Task: estimate the r2SCAN+U result for In$_2$CrPuO$_8$ in #65.
Answer: theoretical min. direct gap 0.67 eV and theoretical electronic band gap E$_g$ with SOC included 0.31 eV

Q: What does r2SCAN give for KNa2NiO2 in I4/mmm?
A: The single-crystal elastic constant C11 is 81.6 GPa, the single-crystal elastic constant C12 is 19.1 GPa, the single-crystal elastic constant C13 is 33.7 GPa, the single-crystal elastic constant C33 is 71.3 GPa, the single-crystal elastic constant C44 is 4.3 GPa and the single-crystal elastic constant C66 is 13.7 GPa.

Task: estimate the r2SCAN result for MgPd$_5$As in #123.
Answer: mean atomic volume 16 Å^3/atom

Task: estimate the r2SCAN+rVV10 result for phosphorus pentafluoride in #194.
Answer: occupation n_3p per P atom 0.8, occupied P 3p band centre relative to the VBM -5.14 eV, occupation n_2p per F atom 5.5 and occupied F 2p band centre relative to the VBM -2.46 eV